Computed values

| Compound | System | Method | Remark | Ground-state q_Bader(Mo) [e] | Bader charge on Mo in the core-hole state, including the charge of the hole [e] |
|---|---|---|---|---|---|
| bare Mo(110) | surface Mo atom (bonded to H and 10 Mo, and to 2 C of the adsorbate; 0.1 Å above the adsorbate-free surface's top heavy atom) beside reacted GaEt3 (split into C4H10Ga (on Mo) and C2H5 (on Mo)), coverage 0.89 per nm² | r2SCAN on r2SCAN+rVV10 geometries | other products may be lower | 0.26 | -0.19 |